[transition-state theory on ωB97M-V//r2SCAN+rVV10] a-HfO₂ with a surface OH coverage of 6.7 per nm², reaction O-H* + HfCp(OMe)3 → O-Hf(C5H5)(OMe)2* + MeOH (HfCp(OMe)3 = (cyclopentadienyl)trimethoxohafnium) at a full inhibitor layer of aniline (bound by aniline + OH* → C6H6N* + H2O; 4.2 per nm²), less one molecule per cell,, 1.19 nm² cell, gas at 10 Pa (remark: not checked against measurements; from a constrained structure, not a true saddle; one patch of a glass that a learned potential made; the top may be a constrained point on the way into the layer; with estimated vibrations): log10 of the net rate per site in s⁻¹ at 150 °C, ignoring competing reactions = 2.1, log10 of the net rate per site in s⁻¹ at 250 °C, ignoring competing reactions = 1.2, log10 of the net rate per site in s⁻¹ at 350 °C, ignoring competing reactions = 0.7